DFT results

With r2SCAN+rVV10//rev-vdW-DF2, we obtain for BHF₂_ads on ruthenium (0001) (remark: the same calculation in rev-vdW-DF2 missed its lab check) a chemisorption or physisorption energy (negative if bound) of -1.29 eV and a formation energy w.r.t. HF(g) + BH₃(g) + H₂(g) of -4.30 eV.